DFT results

According to DFT-PBEsol, Ni in the Σ11 (332) symmetric grain boundary with a [11̄0] tilt axis in bcc Mo (with 1.07 solute atoms per square nanometre) (remark: the same calculation in r2SCAN missed its lab check) has a segregation energy at the most stable site, relative to the most stable site in bulk Mo (negative = bound) of -1.40 eV.